Simulation summary

Ti₃Hf₂N₅ (R3̄m, rhombohedral), +1% uniaxial strain along [11-20] by PBE -> cell volume per atom 11 Å3/atom